{"compound": "C28H40N2", "space_group": "P-1, triclinic", "method": "r2SCAN + SOC", "SOC-induced valence-band spin splitting [meV]": 0.00, "valence-band spin-splitting strength αv [eV Å]": 0.00, "conduction-band spin splitting Δc [meV]": 0.00, "linear spin-splitting coefficient of the conduction band [eV Å]": 0.00}
{"compound": "K3Rb2CsF6", "space_group": "C2/m, monoclinic", "method": "DFT-r2SCAN", "r2SCAN band gap without spin-orbit coupling [eV]": 6.44}
{"compound": "NiCoLa2Si4", "space_group": "Amm2, orthorhombic", "method": "DFT-r2SCAN", "mean net atomic charge of La from Bader analysis [e]": 1.48, "mean net atomic charge of Co from Bader analysis [e]": -0.68, "mean net atomic charge of Ni from Bader analysis [e]": -0.72, "mean net atomic charge of Si from Bader analysis [e]": -0.39}
{"compound": "Gd3WO9B", "space_group": "P6_3, hexagonal", "method": "DFT-r2SCAN", "elastic stiffness constant C11 [GPa]": 222, "elastic stiffness constant C12 [GPa]": 93.5, "elastic stiffness constant C13 [GPa]": 86.7, "elastic stiffness constant C33 [GPa]": 230, "elastic stiffness constant C44 [GPa]": 56.9}
{"compound": "Suzuki phase MgLi6Br8", "method": "DFT-r2SCAN", "EFG tensor eigenvalue Vzz for Li [×10²¹ V/m²]": 0.00, "EFG tensor eigenvalue Vzz for Mg [×10²¹ V/m²]": 0.00}
{"compound": "Na3Bi", "space_group": "P-3c1", "method": "r2SCAN+rVV10", "electron effective mass [m_0]": 0.05}
{"compound": "BiInCa2As", "space_group": "P2_1/m, monoclinic", "method": "r2SCAN+rVV10", "bismuth 6p band centre (filled states only, Fermi level at zero) [eV]": -2.49, "electron occupation of the 4s subshell per arsenic atom": 1.7, "arsenic 4s band centre (filled states only, Fermi level at zero) [eV]": -11.09, "electron occupation of the 4p subshell per arsenic atom": 4.6, "arsenic 4p band centre (filled states only, Fermi level at zero) [eV]": -2.82}
{"compound": "Ag2MgCa", "space_group": "R-3m, rhombohedral", "method": "DFT-r2SCAN", "mean atomic volume [Å³/atom]": 22.9}
{"compound": "V3C2", "space_group": "Cmcm, orthorhombic", "method": "DFT-r2SCAN", "real part of the dielectric function at 633 nm": 0.94, "optical dielectric constant (imaginary part, 633 nm)": 24}
{"compound": "La12Ni6Sn", "space_group": "Im-3", "method": "DFT-r2SCAN", "ΔHf [eV per atom]": -0.32}
{"compound": "hydromagnesite (Mg5(CO3)4(OH)2·4H2O)", "method": "DFT-r2SCAN", "r2SCAN band gap without spin-orbit coupling [eV]": 5.27}
{"compound": "MnCoNiAl", "space_group": "F-43m", "method": "DFT-r2SCAN", "electron occupation of the 3p subshell per aluminum atom": 2.7, "aluminum 3p band centre (filled states only, Fermi level at zero) [eV]": -3.73}
{"compound": "PuPaCa2O8", "space_group": "Cmmm, orthorhombic", "method": "DFT-r2SCAN", "Pu–O nearest-neighbor distance [Å]": 1.89, "Pa–O nearest-neighbor distance [Å]": 2.00, "Ca–O nearest-neighbor distance [Å]": 2.30}
{"compound": "SnPdGd", "space_group": "Pnma, orthorhombic", "method": "DFT-r2SCAN", "reflectance at a wavelength of 450 nm [%]": 39, "reflectance at a wavelength of 550 nm [%]": 44, "reflectance at a wavelength of 633 nm [%]": 48, "reflectance at a wavelength of 650 nm [%]": 49}
{"compound": "Ga4Rh2Ba3", "space_group": "C2/m, monoclinic", "method": "DFT-r2SCAN", "EFG tensor eigenvalue Vzz for Rh [×10²¹ V/m²]": 3.88, "η of the EFG at Rh": 0.28}
{"compound": "Cu4Pt5Pd", "space_group": "P4/mmm, tetragonal", "method": "DFT-r2SCAN", "density of electronic states at εF [per eV per atom]": 1.06}